- hexagonal LaHgGa (P63/mmc, hexagonal): HISS average volume per atom 25.5 Å³ per atom